When MnFeCoNi [I-4m2] is calculated with HSE (remark: doubtful: it relaxed to a cell whose proportions differ from the given one's by over 8%), the mean atomic volume is 12.4 Å3/atom.